Q: What does DD-r²SCAN give for Zn replacing Sn (Zn(Sn)) in cassiterite (SnO2) (net magnetization 1 μB (q = -1), 0 μB (q = -2))?
A: The mass-weighted atomic displacement between the relaxed -1 and -2 charge states is 3.30 amu^½ Å and the largest shift in atomic position between the relaxed -1 and -2 charge states is 0.17 Å.

Q: What does LAK on r²SCAN geometries give for an O atom (bonded to 1 In and 2 Ga; 3.50 Å from the defect) at an O vacancy (charge 0; the missing O was bonded to 3 In and 1 Ga; nearest metals In at 1.7 Å, In at 2.0 Å, In at 2.4 Å, Ga at 2.4 Å and Ga at 3.4 Å) in amorphous In-Ga oxide (In:Ga = 1:1) (remark: such values missed their lab check; a learned potential made the glass)?
A: The ¹⁷O QCC (C_Q) is 4.65 MHz.

Q: What does rev-vdW-DF2 give for the reaction Rh(acac)(cod)* → Rh(cyclo[CH2CH2CHCHCH2CHCHCH])(acac)* + H* on Rh(211) precovered with 11.2 H per nm² (1.78 nm² cell, acac: acetylacetonate, cod: 1,5-cyclooctadiene) (remark: this method missed its lab check on clean surfaces' barriers)?
A: The activation energy (Ea) relative to the adsorbed reactant state is 1.00 eV.

Task: estimate the LAK ΔSCF on r²SCAN geometries result for an O atom (neighbours Ga at 1.83 Å (which has 4 O), Ga at 1.86 Å (4 O), Ga at 1.99 Å (5 O); 2.38 Å from the defect) at an O vacancy holding one H (charge +1; as H on metal; the missing O was bonded to 3 Ga; nearest metals Ga at 1.7 Å, Ga at 2.3 Å, Ga at 2.5 Å, Ga at 2.9 Å and Ga at 3.3 Å) in amorphous gallium zinc oxide with an atomic Ga:Zn ratio of 5:1 (remark: not checked against measurements; a learned potential made the glass; without the cell's charged background, about 0.2 eV higher per unit of positive charge).
Answer: ΔBE(O 1s) relative to the O mean in the defect-free film 0.30 eV

Q: What does DD-PBE0 on HSE06 geometries give for a Ge–O defect pair (Ge(Ga)–O(i)) in β-Ga2O3 (space group C2/m) (charge 0, spin 1/2, on the Ga site with 4 O at a mean 1.84 Å, about C1 symmetry, nucleus: Ga with 5 O at 1.86 to 1.99 Å, 1.99 Å from the atom with the most spin) (remark: this charge is never the stable one)?
A: The e²qQ/h for ⁶⁹Ga is 30.7 MHz and the spin-up minus spin-down electron count in the atom's Voronoi cell is -0.001 electrons.

Task: estimate the ωB97M-V/SMD//B3LYP-D4 result for the Ti-O bond scission of TiF3-OSi(OH)3 by water in aqueous solution, as a cluster model of Ti silicate (hydrolyzed in pure water, 3 more waters included explicitly) (remark: this method missed its lab check; no saddle was found, so a constrained structure stands in for it; includes the metal's uptake of water; the metal may hold too few waters; forms with a further bridge, which can be much lower, were left out).
Answer: electronic activation energy ΔE‡ for breaking the Ti–O bond, referenced to infinitely separated reactants -60.5 kJ/mol

Q: What does r2SCAN meta-GGA give for Be on Ga's site next to Zn on Ga's site in wurtzite GaN (space group P63mc) (in its lowest form at each charge) (remark: not checked against measurements)?
A: The minimum eigenvalue of the elastic dipole tensor P(q = -1), electron chemical potential at the VBM (positive for a defect that expands the host) is -10.7 eV, the intermediate principal double-force moment of the defect (elastic dipole, positive = expansive), charge -1, Fermi level at the top of the valence band is -6.7 eV and the maximum principal elastic dipole, charge -1, EF − E_VBM = 0 (positive for expansion) is -3.4 eV.

Q: What does r2SCAN meta-GGA give for a Mg–P defect pair (Mg(Si)–P(Si)) in quartz (SiO2) (space group P3221) (total spin moment of 0 μB in the +1 charge state and 1 μB in the 0 charge state, with a metastable structure in the 0 charge state) (remark: it has rearranged away from the named sites; the spin is unsure; one vibration describes it poorly; one charge would lose its carrier to a band; such values missed their lab check)?
A: The effective phonon energy ħΩ in charge state +1, along the +1/0 configuration coordinate is 49 meV, the S (q = 0, from the q = +1 geometry) is 210, the effective phonon energy ħΩ in charge state 0, along the +1/0 configuration coordinate is 24 meV and the photoluminescence linewidth at 0 K for recombination of a conduction-band electron with the defect in charge state +1 is 0.99 eV.

Q: What does transition-state theory on r²SCAN+rVV10 give for the reaction Si-O + H2 → Si-H + H-O of one molecule with one Si-O bond in a-SiO_x with x = 1.5 (simulation cell: Si44O66) (attack on Si bonded to 3 O and 1 Si, at one 1.66 Å bond chosen for a low-energy TS, the leaving O linking 2 Si at 121°) (remark: not checked against measurements; the glass is a bond-switching model; no tunnelling or back reaction)?
A: The log10 prefactor (s⁻¹, incl. ZPE term, 900 °C) is 11.1.

Task: estimate the RPBE on rescaled r²SCAN geometries result for the F_Mo–N_i pair (with F off-center) in cubic Mo (space group Im-3m) (supercell of 108 sites, d(F–N) = 2.30 Å, no host neighbors in common, CN(F–Mo) = 3, CN(N–Mo) = 5) (remark: not checked against measurements; may include binding to the vacancy beside F; the interaction reaches far, so further shells and periodic images may matter).
Answer: binding energy (positive for attraction) 1.121 eV

Q: What does HSE06 hybrid DFT give for Cr migration by the interstitial mechanism in CaF2 (space group Fm-3m) (path: the lowest for long-range travel, charge +1) (remark: depends on the cell's size; not checked against measurements)?
A: The migration barrier is 1.52 eV and the activation volume for migration (positive when the barrier increases with pressure) is 14.8 Å^3.

Task: estimate the rev-vdW-DF2 result for the reaction Ru(hfac)2(CO)2(g) → Ru(s) + 13/2 C(s) + 5/2 CF4(g) + 3 CO2(g) + 2 HF(g) (hfac: hexafluoroacetylacetonate) (remark: this method missed its lab check, putting depositions too far uphill).
Answer: E_elec(products) − E_elec(reactants) -4.46 eV, reaction free energy ΔG(T = 200 °C, pi = 1 bar for each gas) -9.10 eV, reaction free energy ΔG(T = 300 °C, pi = 1 bar for each gas) -9.99 eV and reaction free energy ΔG(T = 400 °C, pi = 1 bar for each gas) -10.87 eV

Task: estimate the r²SCAN+rVV10 result for an Si_Al + C_N complex at the (11-20)-plane 180° domain wall in wurtzite AlN (IDB in the armchair configuration, complex in the 0 charge state occupying (0.333, 0.667, 0) and (0.333, 0.667, -0.5) of the nonpolar parent structure, one every 107 Å² of wall) (remark: not checked against measurements).
Answer: defect-to-DW binding energy (positive means attraction) 0.041 eV and absolute value of the defect energy difference between the two domains 0.757 eV

Task: estimate the r²SCAN+rVV10//rev-vdW-DF2 result for Cu(C2H5) adsorbed on Al/Cu-terminated θ-CuAl2(101) (remark: the same calculation in rev-vdW-DF2 missed its lab check).
Answer: formation energy referenced to solid Cu and gas-phase CH4 and H2 1.16 eV

Q: What does DFT-LDA give for a bilayer of GaSe-type GaInS2 (S-In-Ga-S from the bottom) on HfSe2 in AbC BccB stacking (stacking sequence read from the bottom up, capital letters denote anions, lattice-matched by strain) (remark: not checked against measurements)?
A: The theoretical VBM–CBM gap is 0.25 eV.

Task: estimate the PBEsol ΔSCF on r²SCAN+rVV10 geometries result for a Cl atom (bonded to 2 Zn of the surface) of reacted AlCl3 (split into AlCl2 (on F and O) and Cl (on Zn)) on fluorinated ZnO(10-10) surface of wurtzite, 11.9 F per nm² (at a coverage of 0.75/nm²) (remark: not checked against measurements; the surface is metastable, as it has a lower form; other products may be lower).
Answer: Cl 2p3/2 core-electron binding energy shift (ΔCEBE) relative to Cl bound to Al in an isolated AlCl3 molecule -0.97 eV

Q: What does transition-state theory on r²SCAN+rVV10 give for the reaction As-As + HCl → As-Cl + H-As of one molecule with one As-As bond in a-As2Se3 (one 2.55 Å target bond screened for a low TS, attacked As coordinated by 2 Se and 1 As, leaving As coordinated by 1 Se and 2 As at 85° and 101° to the bond) (remark: not checked against measurements; a learned potential made the glass; the highest of 2 saddles; a higher saddle may lie on the way; no tunnelling or back reaction)?
A: The log10 prefactor (s⁻¹, incl. ZPE term, 900 °C) is 12.3.

Q: What does rev-vdW-DF2 give for an ordered monolayer of the alkyne C12H5F17 (R-C≡CH → RCC* + ½ H2, R = 1H,1H,2H,2H-perfluorodecyl) on bare Ta(110) (2.61 molecules per nm², 1 per cell) (remark: not checked against measurements)?
A: The per-molecule reaction energy ΔEr (from the uncoated surface and gaseous reactant, ΔEr < 0 favorable) is -4.60 eV, the reaction energy per unit area relative to the uncoated surface and gas-phase molecules (negative = favorable) is -12.0 eV/nm² and the substrate workfunction (WF) before SAM deposition is 5.06 eV.

Q: What does DD-PBE0 on HSE06 geometries give for a F–Si defect pair (F(C)–Si(C)) in 4H-SiC (space group P63mc) (4H polytype, charge 0, spin 1/2, on the quasi-cubic site of C and the quasi-cubic site of C, about C1 symmetry, nucleus: F with 1 Si at 1.62 Å, part of the defect, 2.19 Å from the atom with the most spin)?
A: The isotropic ¹⁹F hyperfine coupling constant is 517 MHz, the ¹⁹F axial hyperfine parameter (A∥ − a_iso)/2 is 47.2 MHz and the spin-up minus spin-down electron count in the atom's Voronoi cell is 0.061 electrons.

Q: What does G0W0@ωB97X-D3(BJ)//ωB97X-D3(BJ) give for gaseous Co(iPr-amd)2 (name: bis(N,N'-diisopropylacetamidinato)cobalt) (remark: not checked against measurements)?
A: The binding energy of the occupied level numbered 25 from the HOMO, degenerate sets counted once is 13.1 eV, the binding energy of the occupied level numbered 26 from the HOMO, degenerate sets counted once is 13.2 eV, the binding energy of the occupied level numbered 27 from the HOMO, degenerate sets counted once is 13.4 eV, the binding energy of the occupied level numbered 28 from the HOMO, degenerate sets counted once is 13.4 eV, the binding energy of the occupied level numbered 29 from the HOMO, degenerate sets counted once is 13.8 eV and the binding energy of the occupied level numbered 30 from the HOMO, degenerate sets counted once is 14.0 eV.

Task: estimate the DD-PBE0 on HSE06 geometries result for a Sc–H defect pair (Sc(Zr)–H(i)) in monoclinic ZrO2 (space group P21/c) (charge -1, spin 1/2, about C1 symmetry, nucleus: Zr with 7 O at 2.09 to 2.26 Å, 3.35 Å from the atom with the most spin) (remark: this charge is never the stable one).
Answer: spin-up minus spin-down electron count in the atom's Voronoi cell 0.135 electrons

Task: estimate the G0W0@ωB97X-D3(BJ)//ωB97X-D3(BJ) result for gaseous BH3(OMe2) (name: (dimethyl ether)trihydridoboron) (remark: not checked against measurements).
Answer: binding energy of the occupied level numbered 11 from the HOMO, degenerate sets counted once 22.8 eV, binding energy of the occupied level numbered 12 from the HOMO, degenerate sets counted once 24.7 eV and binding energy of the occupied level numbered 13 from the HOMO, degenerate sets counted once 33.8 eV

Task: estimate the r²SCAN on r²SCAN+rVV10 geometries result for a free-standing (100) film of 8 cation layers cut from polar orthorhombic (Pmn21) HfO2 (indexed on a 3.4 × 5.1 × 3.8 Å cell, with 3 H2O taken up on each face per 39 Å² cell) (remark: the same calculation in r2SCAN+rVV10 missed its lab check).
Answer: E_surf (mean of both faces, relative to the crystal and free H2O at 0 K) -0.12 J m⁻² and energy of adsorption on the initially bare film, per H2O (negative when energetically favoured) -1.675 eV

Q: What does binary-encounter-Bethe (BEB) theory on G0W0 levels//ωB97X-D3(BJ) give for gaseous MoBr2 (name: molybdenum dibromide) (remark: not checked against measurements)?
A: The k_ion (Maxwellian electrons, kBT = 2 eV) is 6.9e-16 m³/s, the k_ion (Maxwellian electrons, kBT = 3 eV) is 5e-15 m³/s, the k_ion (Maxwellian electrons, kBT = 5 eV) is 2.8e-14 m³/s and the k_ion (Maxwellian electrons, kBT = 10 eV) is 1.3e-13 m³/s.